Computed values

Formula & Symmetry & Case & Functional & Density of states within about 0.4 eV of the Fermi level [states/eV per atom] \\
\hline
tetragonal Sr2Ir3AgGa4 & #115 & V_Ir (q = 0) (4-fold site), 30-atom supercell & HISS & 0.387 \\
Sc3FeAg2 & Cmmm & - & DFT-LDA & 0.816 \\
orthorhombic Au3Ag & #65 & Li_Ag, 1 in every 8 substituted & HSEsol & 0.226 \\
Sn3ReSe8 & Cm & - & rev-vdW-DF2 & 0.357 \\